Computed values

Cu7Zn2Al2 in Imm2 by DFT-r2SCAN -> imaginary part of the dielectric constant due to interband transitions at 0.5 eV 70, imaginary part of the dielectric constant due to interband transitions at 0.75 eV 47, imaginary part of the dielectric constant due to interband transitions at 1 eV 32, imaginary part of the dielectric constant due to interband transitions at 1.25 eV 24, imaginary part of the dielectric constant due to interband transitions at 1.5 eV 17, imaginary part of the dielectric constant due to interband transitions at 2 eV 14
Cs3Pb2PaO6 in P-3m1 by r²SCAN+SOC -> spin-orbit-induced spin splitting in the valence band 0.00 meV, spin-splitting parameter α of the valence band 0.00 eV Å, conduction-band spin splitting 0.00 meV, spin-splitting parameter α of the conduction band 0.00 eV Å
Pt₃Zn₂O₈ in C2/m, no. 12 by DFT-r2SCAN -> shortest Zn–O bond length 1.94 Å, shortest Pt–O bond length 1.99 Å
Ag₂F₅ in C2/c, no. 15 by DFT-r2SCAN -> avg. Bader charge (Ag) 1.43 e, avg. Bader charge (F) -0.57 e